Relaxed structures from a DFT study of Cu on Ga's site at the threading edge (a-type) dislocation in GaN (P63mc)

They can include metastable forms and reference structures, such as a clean host or a free molecule. Learned potentials proposed many of the starting structures, and made any amorphous part.

The defect in the dipole's cell (CuGa339N340, net moment 2 μB), relaxed in r2SCAN:
680
Lattice="27.1075 0 -0.0001 1.6682 27.6389 -0.0003 0 0 10.3674" pbc="T T T"
Ga 22.808 0.195 -0.001
Ga 16.049 0.341 0.002
Ga 26.218 0.364 0.002
Ga 12.657 0.536 0.001
Ga 2.52 0.551 0.002
Ga 5.914 0.706 0.001
Ga 9.272 0.703 0.001
Ga 0.722 3.099 -0.001
Ga 4.14 3.297 -0.001
Ga 7.601 3.471 0.001
Ga 22.707 11.163 -0.001
Ga 25.765 11.253 -0.001
Ga 2.952 20.055 0
Ga 12.315 20.108 0
Ga 6.067 20.154 0
Ga 9.198 20.171 0
Ga 7.613 22.914 -0.001
Ga 10.839 22.898 -0.001
Ga 22.791 25.04 0
Ga 19.32 25.213 0.002
Ga 26.285 25.262 0.002
Ga 2.584 25.457 0.001
Ga 5.937 25.597 0
Ga 9.249 25.641 0
Ga 12.558 25.575 -0.001
Ga 21.264 19.359 0.116
N 20.351 22.55 1.819
N 18.035 8.449 1.947
N 21.16 8.388 1.948
N 24.293 8.416 1.947
N 27.404 8.536 1.945
N 14.945 8.591 1.945
N 3.334 8.752 1.937
N 11.929 8.804 1.934
N 6.158 9.158 1.889
N 9.114 9.192 1.885
N 19.644 11.206 1.939
N 22.705 11.177 1.939
N 16.613 11.345 1.94
N 25.755 11.269 1.939
N 1.653 11.474 1.937
N 13.621 11.548 1.937
N 4.584 11.785 1.922
N 10.688 11.827 1.92
N 7.633 11.927 1.916
N 21.183 13.957 1.93
N 24.207 13.998 1.931
N 18.181 14.096 1.935
N 27.198 14.198 1.934
N 15.198 14.304 1.938
N 3.056 14.472 1.933
N 12.223 14.527 1.933
N 6.096 14.632 1.931
N 9.178 14.649 1.931
N 22.69 16.711 1.916
N 19.726 16.827 1.925
N 25.66 16.901 1.927
N 16.761 17.058 1.937
N 1.516 17.184 1.937
N 13.769 17.258 1.938
N 4.555 17.353 1.938
N 7.638 17.418 1.938
N 10.723 17.386 1.939
N 21.273 19.632 1.933
N 24.098 19.555 1.897
N 18.382 19.787 1.931
N 27.009 19.89 1.937
N 15.385 19.985 1.939
N 2.958 20.063 1.941
N 12.313 20.116 1.944
N 6.068 20.157 1.944
N 9.197 20.175 1.945
N 24.987 22.492 1.941
N 28.249 22.7 1.948
N 19.448 0.148 1.97
N 22.802 0.157 1.971
N 16.053 0.307 1.968
N 26.215 0.328 1.965
N 2.518 0.517 1.965
N 12.657 0.507 1.966
N 5.913 0.684 1.969
N 9.271 0.683 1.97
N 17.819 2.923 1.964
N 21.131 2.874 1.963
N 24.451 2.92 1.963
N 0.721 3.067 1.963
N 14.46 3.074 1.964
N 4.139 3.263 1.968
N 11.056 3.277 1.968
N 7.6 3.462 1.981
N 19.519 5.63 1.957
N 22.769 5.621 1.957
N 16.257 5.717 1.959
N 26.043 5.692 1.958
N 2.264 5.849 1.962
N 12.944 5.883 1.962
N 5.683 6.119 1.973
N 9.532 6.158 1.972
N 17.282 22.622 1.953
N 4.381 22.837 1.952
N 14.058 22.793 1.953
N 7.613 22.905 1.953
N 10.836 22.89 1.953
N 22.798 24.99 1.987
N 19.3 25.177 1.974
N 26.289 25.227 1.968
N 2.586 25.427 1.961
N 15.9 25.387 1.961
N 5.936 25.575 1.961
N 9.247 25.624 1.962
N 12.555 25.557 1.961
Ga 18.821 21.572 2.548
Ga 19.467 2.008 2.592
Ga 22.795 2.015 2.593
Ga 16.106 2.15 2.593
Ga 26.17 2.164 2.594
Ga 12.717 2.347 2.595
Ga 2.469 2.352 2.596
Ga 5.899 2.539 2.599
Ga 9.299 2.541 2.598
Ga 21.14 4.72 2.591
Ga 17.868 4.769 2.591
Ga 24.419 4.764 2.591
Ga 0.635 4.899 2.592
Ga 14.559 4.912 2.591
Ga 4.028 5.094 2.598
Ga 11.176 5.114 2.596
Ga 7.594 5.323 2.635
Ga 19.578 7.472 2.592
Ga 22.735 7.462 2.592
Ga 25.89 7.529 2.593
Ga 16.44 7.557 2.592
Ga 1.903 7.669 2.594
Ga 13.344 7.706 2.593
Ga 4.93 7.88 2.594
Ga 10.34 7.914 2.592
Ga 21.167 10.223 2.591
Ga 18.088 10.287 2.592
Ga 24.257 10.251 2.592
Ga 15.049 10.433 2.591
Ga 27.322 10.373 2.592
Ga 3.224 10.588 2.588
Ga 12.056 10.642 2.587
Ga 6.142 10.95 2.587
Ga 9.139 10.977 2.585
Ga 19.646 13.032 2.588
Ga 22.706 13.001 2.588
Ga 25.757 13.097 2.588
Ga 16.629 13.183 2.588
Ga 1.653 13.31 2.587
Ga 13.642 13.39 2.587
Ga 4.617 13.596 2.589
Ga 10.671 13.635 2.588
Ga 7.641 13.723 2.588
Ga 21.178 15.768 2.583
Ga 24.224 15.811 2.584
Ga 18.179 15.927 2.583
Ga 27.221 16.026 2.587
Ga 15.205 16.145 2.587
Ga 3.082 16.297 2.589
Ga 6.113 16.448 2.59
Ga 12.213 16.352 2.589
Ga 9.174 16.465 2.59
Ga 22.652 18.516 2.565
Ga 19.785 18.666 2.567
Ga 25.647 18.706 2.589
Ga 16.825 18.895 2.589
Ga 1.483 19.017 2.589
Ga 13.813 19.092 2.588
Ga 4.537 19.18 2.59
Ga 7.637 19.244 2.59
Ga 10.741 19.213 2.59
Ga 26.727 21.703 2.588
Ga 15.619 21.808 2.58
Ga 2.805 21.887 2.587
Ga 12.42 21.946 2.587
Ga 6.015 21.987 2.588
Ga 9.221 22.006 2.589
Ga 20.999 24.229 2.576
Ga 24.628 24.294 2.6
Ga 17.531 24.44 2.582
Ga 28.051 24.518 2.59
Ga 14.184 24.624 2.587
Ga 4.297 24.667 2.589
Ga 7.602 24.74 2.59
Ga 10.885 24.726 2.589
Ga 22.791 26.887 2.594
Ga 19.379 27.026 2.591
Ga 26.218 27.064 2.593
Ga 15.976 27.221 2.592
Ga 2.524 27.257 2.593
Ga 5.915 27.416 2.593
Ga 12.598 27.399 2.592
Ga 9.259 27.469 2.593
Ga 7.646 8.443 2.716
Ga 23.807 21.221 2.702
N 21.142 4.734 4.55
N 17.87 4.784 4.55
N 24.419 4.781 4.55
N 19.581 7.471 4.54
N 22.734 7.462 4.54
N 25.884 7.529 4.537
N 16.449 7.552 4.537
N 1.887 7.662 4.532
N 13.366 7.693 4.531
N 4.899 7.856 4.522
N 10.379 7.886 4.519
N 7.651 8.15 4.509
N 21.166 10.213 4.533
N 24.261 10.239 4.533
N 18.083 10.272 4.533
N 15.044 10.413 4.532
N 27.33 10.356 4.531
N 3.236 10.569 4.527
N 12.049 10.622 4.526
N 6.159 10.905 4.505
N 9.127 10.936 4.502
N 19.637 13.011 4.526
N 22.711 12.983 4.526
N 25.776 13.075 4.526
N 16.613 13.158 4.528
N 1.673 13.29 4.528
N 13.627 13.367 4.529
N 4.636 13.571 4.521
N 10.658 13.612 4.52
N 7.644 13.702 4.516
N 21.175 15.737 4.515
N 24.249 15.778 4.514
N 18.157 15.892 4.519
N 27.234 16.011 4.525
N 15.195 16.125 4.53
N 3.096 16.277 4.528
N 12.203 16.333 4.529
N 6.119 16.433 4.527
N 9.17 16.45 4.527
N 22.702 18.436 4.477
N 19.747 18.59 4.492
N 25.626 18.71 4.518
N 16.84 18.884 4.531
N 1.479 19.002 4.532
N 13.817 19.078 4.535
N 4.538 19.17 4.535
N 7.638 19.237 4.535
N 10.741 19.204 4.536
N 23.542 21.321 4.529
N 18.887 21.59 4.522
N 26.678 21.707 4.547
N 15.642 21.806 4.544
N 2.793 21.891 4.545
N 12.429 21.946 4.545
N 6.012 21.991 4.544
N 9.222 22.009 4.545
N 20.988 24.228 4.545
N 19.466 2.031 4.558
N 22.797 2.038 4.557
N 16.106 2.18 4.555
N 26.172 2.196 4.555
N 2.469 2.386 4.558
N 12.716 2.377 4.559
N 5.9 2.562 4.568
N 9.298 2.562 4.568
N 0.63 4.923 4.55
N 14.566 4.931 4.55
N 4.025 5.122 4.56
N 11.181 5.139 4.559
N 7.598 5.332 4.593
N 24.618 24.322 4.567
N 17.542 24.465 4.555
N 28.044 24.539 4.555
N 14.188 24.641 4.552
N 4.295 24.687 4.552
N 10.886 24.74 4.552
N 7.602 24.755 4.551
N 22.788 26.904 4.569
N 19.379 27.061 4.558
N 26.218 27.097 4.558
N 2.524 27.29 4.556
N 15.977 27.251 4.557
N 5.916 27.441 4.558
N 12.596 27.422 4.558
N 9.259 27.489 4.558
Ga 19.447 0.181 5.19
Ga 22.805 0.188 5.186
Ga 16.045 0.345 5.189
Ga 26.217 0.363 5.186
Ga 12.655 0.537 5.186
Ga 2.52 0.551 5.186
Ga 5.914 0.705 5.185
Ga 9.272 0.703 5.185
Ga 17.818 2.947 5.183
Ga 21.131 2.894 5.183
Ga 24.453 2.946 5.182
Ga 0.721 3.098 5.183
Ga 14.459 3.103 5.182
Ga 4.14 3.296 5.183
Ga 11.056 3.309 5.182
Ga 7.601 3.471 5.184
Ga 19.52 5.638 5.18
Ga 22.768 5.631 5.18
Ga 16.261 5.726 5.178
Ga 26.039 5.704 5.178
Ga 2.258 5.862 5.175
Ga 12.951 5.894 5.172
Ga 5.686 6.145 5.171
Ga 9.528 6.188 5.168
Ga 18.036 8.44 5.181
Ga 21.16 8.383 5.182
Ga 24.292 8.41 5.182
Ga 27.402 8.524 5.182
Ga 14.95 8.575 5.181
Ga 3.328 8.732 5.181
Ga 11.94 8.782 5.179
Ga 6.194 9.102 5.161
Ga 9.089 9.137 5.157
Ga 19.639 11.189 5.182
Ga 22.707 11.162 5.182
Ga 16.604 11.324 5.181
Ga 25.766 11.251 5.182
Ga 1.665 11.454 5.18
Ga 13.613 11.526 5.178
Ga 4.608 11.757 5.175
Ga 10.671 11.799 5.174
Ga 7.636 11.903 5.173
Ga 21.18 13.931 5.182
Ga 24.222 13.97 5.182
Ga 18.165 14.066 5.181
Ga 27.216 14.18 5.18
Ga 15.185 14.283 5.179
Ga 3.077 14.449 5.18
Ga 12.208 14.505 5.18
Ga 6.107 14.616 5.179
Ga 9.173 14.633 5.179
Ga 22.707 16.654 5.18
Ga 19.705 16.767 5.182
Ga 25.668 16.893 5.179
Ga 16.754 17.04 5.181
Ga 1.53 17.164 5.181
Ga 13.761 17.24 5.183
Ga 4.564 17.339 5.182
Ga 7.64 17.408 5.182
Ga 10.719 17.373 5.183
Ga 24.05 19.592 5.167
Ga 18.422 19.774 5.189
Ga 26.993 19.876 5.181
Ga 15.4 19.97 5.187
Ga 2.952 20.055 5.184
Ga 12.319 20.107 5.184
Ga 6.067 20.154 5.184
Ga 9.2 20.171 5.184
Ga 24.919 22.482 5.173
Ga 17.306 22.632 5.19
Ga 28.228 22.705 5.179
Ga 4.375 22.848 5.182
Ga 14.073 22.799 5.184
Ga 7.614 22.914 5.183
Ga 10.843 22.897 5.183
Ga 22.804 25.027 5.2
Ga 19.28 25.238 5.201
Ga 26.287 25.261 5.19
Ga 15.9 25.412 5.187
Ga 2.584 25.456 5.185
Ga 5.937 25.596 5.184
Ga 9.249 25.64 5.184
Ga 12.558 25.574 5.184
Ga 21.273 19.262 5.323
Ga 20.399 22.555 5.314
N 26.215 0.327 7.149
N 2.518 0.517 7.148
N 12.656 0.508 7.15
N 17.819 2.926 7.148
N 21.131 2.876 7.146
N 24.451 2.92 7.147
N 0.721 3.066 7.147
N 14.457 3.079 7.147
N 19.519 5.631 7.141
N 22.769 5.621 7.14
N 16.256 5.718 7.142
N 26.043 5.691 7.142
N 2.264 5.848 7.146
N 12.943 5.885 7.145
N 18.035 8.448 7.131
N 21.16 8.388 7.131
N 24.293 8.415 7.131
N 27.405 8.535 7.129
N 14.945 8.591 7.129
N 3.334 8.752 7.121
N 11.929 8.805 7.118
N 6.158 9.158 7.073
N 9.114 9.193 7.068
N 19.644 11.204 7.123
N 22.705 11.175 7.123
N 16.612 11.343 7.124
N 25.757 11.266 7.122
N 1.653 11.474 7.12
N 13.62 11.548 7.12
N 4.585 11.785 7.106
N 10.688 11.828 7.104
N 7.633 11.928 7.1
N 21.183 13.951 7.113
N 24.211 13.99 7.114
N 18.178 14.09 7.118
N 27.199 14.199 7.118
N 15.198 14.305 7.121
N 3.056 14.472 7.117
N 12.223 14.528 7.117
N 6.096 14.632 7.114
N 9.178 14.649 7.114
N 22.699 16.689 7.099
N 19.718 16.81 7.11
N 25.659 16.902 7.111
N 16.763 17.06 7.119
N 1.517 17.185 7.121
N 13.769 17.26 7.122
N 4.555 17.353 7.122
N 7.638 17.418 7.122
N 10.723 17.386 7.122
N 21.278 19.543 7.115
N 24.088 19.561 7.083
N 18.396 19.798 7.11
N 27.007 19.891 7.12
N 15.388 19.986 7.125
N 2.957 20.063 7.125
N 12.314 20.116 7.127
N 6.068 20.157 7.128
N 9.198 20.175 7.128
N 20.491 22.472 7.142
N 24.971 22.487 7.128
N 17.3 22.616 7.137
N 28.243 22.698 7.133
N 4.379 22.837 7.136
N 14.063 22.792 7.136
N 7.613 22.905 7.137
N 10.838 22.89 7.137
N 2.585 25.426 7.144
N 15.899 25.387 7.147
N 5.936 25.575 7.145
N 9.247 25.623 7.146
N 12.556 25.556 7.145
N 19.447 0.154 7.157
N 22.801 0.158 7.154
N 16.046 0.32 7.151
N 5.913 0.684 7.153
N 9.271 0.683 7.154
N 4.139 3.262 7.151
N 11.055 3.278 7.152
N 7.6 3.462 7.165
N 5.683 6.119 7.157
N 9.531 6.159 7.156
N 22.797 24.991 7.167
N 19.288 25.211 7.159
N 26.288 25.225 7.153
Ga 19.467 2.011 7.778
Ga 22.795 2.015 7.776
Ga 16.103 2.157 7.778
Ga 26.17 2.164 7.777
Ga 12.716 2.348 7.779
Ga 2.469 2.352 7.78
Ga 5.899 2.539 7.783
Ga 9.299 2.541 7.782
Ga 21.141 4.721 7.775
Ga 17.867 4.771 7.775
Ga 24.42 4.764 7.775
Ga 0.635 4.899 7.776
Ga 14.558 4.914 7.775
Ga 4.029 5.094 7.782
Ga 11.175 5.115 7.78
Ga 7.594 5.323 7.818
Ga 19.578 7.472 7.776
Ga 22.735 7.462 7.776
Ga 25.89 7.529 7.776
Ga 16.439 7.558 7.776
Ga 1.903 7.669 7.778
Ga 13.344 7.707 7.776
Ga 4.93 7.88 7.778
Ga 10.34 7.914 7.775
Ga 21.167 10.222 7.775
Ga 24.257 10.249 7.776
Ga 18.087 10.286 7.775
Ga 15.048 10.433 7.774
Ga 27.323 10.371 7.775
Ga 3.224 10.588 7.772
Ga 12.055 10.643 7.77
Ga 6.142 10.95 7.771
Ga 9.139 10.977 7.769
Ga 19.645 13.03 7.772
Ga 22.707 12.998 7.772
Ga 25.76 13.093 7.773
Ga 16.626 13.18 7.772
Ga 1.654 13.31 7.771
Ga 13.641 13.39 7.77
Ga 4.617 13.596 7.773
Ga 10.671 13.636 7.772
Ga 7.641 13.724 7.772
Ga 21.178 15.762 7.766
Ga 24.231 15.8 7.77
Ga 18.173 15.919 7.769
Ga 27.221 16.027 7.77
Ga 15.205 16.147 7.77
Ga 3.082 16.297 7.773
Ga 6.113 16.448 7.774
Ga 12.213 16.353 7.773
Ga 9.174 16.465 7.774
Ga 22.665 18.488 7.763
Ga 19.776 18.649 7.762
Ga 25.642 18.713 7.77
Ga 16.835 18.903 7.769
Ga 1.482 19.017 7.774
Ga 13.816 19.093 7.773
Ga 4.537 19.18 7.774
Ga 7.637 19.244 7.774
Ga 10.742 19.214 7.774
Ga 18.887 21.587 7.767
Ga 26.714 21.702 7.773
Ga 15.632 21.811 7.767
Ga 2.801 21.887 7.77
Ga 12.424 21.946 7.77
Ga 6.014 21.987 7.772
Ga 9.221 22.006 7.772
Ga 20.972 24.194 7.803
Ga 24.619 24.295 7.785
Ga 17.542 24.44 7.769
Ga 28.049 24.517 7.774
Ga 14.186 24.624 7.772
Ga 4.297 24.667 7.773
Ga 7.602 24.74 7.773
Ga 10.885 24.726 7.773
Ga 22.788 26.884 7.78
Ga 19.372 27.036 7.783
Ga 26.216 27.063 7.777
Ga 15.977 27.222 7.776
Ga 2.524 27.257 7.777
Ga 5.915 27.415 7.776
Ga 12.598 27.399 7.776
Ga 9.259 27.469 7.776
Ga 7.646 8.443 7.899
Ga 23.756 21.231 7.884
N 19.466 2.034 9.743
N 22.802 2.046 9.741
N 16.104 2.181 9.741
N 26.173 2.197 9.738
N 2.47 2.386 9.742
N 12.716 2.377 9.743
N 21.142 4.735 9.734
N 17.87 4.785 9.734
N 24.42 4.784 9.733
N 0.631 4.924 9.734
N 14.565 4.932 9.735
N 4.025 5.122 9.744
N 11.181 5.138 9.743
N 19.581 7.471 9.723
N 22.734 7.463 9.723
N 25.884 7.53 9.721
N 16.449 7.552 9.721
N 1.887 7.662 9.716
N 13.366 7.693 9.715
N 4.899 7.856 9.706
N 10.378 7.885 9.703
N 7.651 8.15 9.693
N 21.166 10.213 9.717
N 24.261 10.24 9.717
N 18.083 10.272 9.717
N 15.044 10.412 9.716
N 27.33 10.357 9.715
N 3.236 10.569 9.711
N 12.048 10.621 9.71
N 6.159 10.905 9.688
N 9.127 10.935 9.685
N 19.637 13.012 9.71
N 22.711 12.984 9.71
N 25.774 13.078 9.711
N 16.613 13.157 9.713
N 1.673 13.289 9.711
N 13.625 13.364 9.712
N 4.635 13.571 9.704
N 10.657 13.611 9.704
N 7.643 13.702 9.7
N 21.175 15.737 9.698
N 24.242 15.785 9.701
N 18.16 15.893 9.706
N 27.234 16.009 9.709
N 15.189 16.117 9.713
N 3.096 16.277 9.712
N 12.2 16.332 9.713
N 6.119 16.433 9.711
N 9.169 16.45 9.711
N 22.687 18.453 9.679
N 19.75 18.596 9.69
N 25.631 18.704 9.699
N 16.817 18.859 9.71
N 1.48 19.002 9.716
N 13.809 19.075 9.718
N 4.538 19.17 9.718
N 7.637 19.237 9.719
N 10.738 19.203 9.719
N 23.56 21.312 9.718
N 18.786 21.522 9.722
N 26.683 21.708 9.731
N 15.62 21.806 9.729
N 2.794 21.891 9.728
N 12.421 21.947 9.728
N 6.012 21.991 9.728
N 9.22 22.009 9.728
N 17.547 24.463 9.741
N 28.045 24.54 9.739
N 14.187 24.642 9.737
N 4.295 24.687 9.736
N 10.885 24.74 9.735
N 7.602 24.756 9.735
N 19.374 27.066 9.749
N 26.221 27.1 9.742
N 2.525 27.291 9.739
N 15.977 27.251 9.741
N 5.917 27.442 9.741
N 12.596 27.423 9.742
N 9.259 27.49 9.742
N 5.9 2.562 9.752
N 9.298 2.562 9.752
N 7.598 5.333 9.777
N 21.029 24.329 9.76
N 24.62 24.327 9.752
N 22.804 26.929 9.753
Ga 6.193 9.102 10.344
Ga 9.088 9.137 10.341
Ga 24.06 19.59 10.346
Ga 24.919 22.484 10.349
Cu 20.315 22.587 10.274
Ga 19.448 0.179 10.365
Ga 17.818 2.947 10.366
Ga 21.132 2.895 10.366
Ga 24.455 2.949 10.366
Ga 14.46 3.103 10.366
Ga 11.056 3.309 10.365
Ga 19.52 5.639 10.364
Ga 22.769 5.631 10.364
Ga 16.261 5.726 10.361
Ga 26.04 5.706 10.362
Ga 2.258 5.863 10.358
Ga 12.951 5.894 10.356
Ga 5.686 6.145 10.354
Ga 9.528 6.188 10.352
Ga 18.036 8.44 10.365
Ga 21.16 8.383 10.366
Ga 24.292 8.411 10.366
Ga 27.402 8.525 10.366
Ga 14.95 8.575 10.365
Ga 3.328 8.732 10.365
Ga 11.94 8.781 10.363
Ga 19.639 11.189 10.366
Ga 16.604 11.324 10.365
Ga 1.665 11.454 10.364
Ga 13.612 11.524 10.362
Ga 4.608 11.757 10.359
Ga 10.671 11.799 10.358
Ga 7.636 11.903 10.357
Ga 21.18 13.933 10.365
Ga 24.219 13.975 10.366
Ga 18.166 14.068 10.364
Ga 27.216 14.18 10.363
Ga 15.182 14.278 10.363
Ga 3.077 14.449 10.363
Ga 12.207 14.504 10.363
Ga 6.106 14.616 10.363
Ga 9.173 14.633 10.362
Ga 22.697 16.668 10.364
Ga 19.711 16.776 10.364
Ga 25.669 16.891 10.361
Ga 16.747 17.029 10.363
Ga 1.529 17.164 10.364
Ga 13.759 17.238 10.365
Ga 4.564 17.339 10.366
Ga 7.64 17.408 10.366
Ga 10.717 17.372 10.366
Ga 18.389 19.756 10.363
Ga 26.994 19.877 10.363
Ga 15.393 19.969 10.365
Ga 17.307 22.618 10.358
Ga 28.23 22.706 10.36
Ga 4.376 22.848 10.366
Ga 14.066 22.799 10.364
Ga 15.909 25.408 10.365
